Task: estimate the DFT (r2SCAN) result for ZrAuMg4 (space group P6/mmm, no. 191).
Answer: ΔE_f -0.12 eV/atom

Q: What does r2SCAN+D3(BJ) give for Rb2PdSeS (space group C2/m, no. 12) (remark: doubtful: it includes the strain energy of another functional's geometry)?
A: The mixing enthalpy with respect to Immm Rb2PdS2 and Immm Rb2PdSe2 is 5.915 meV/atom.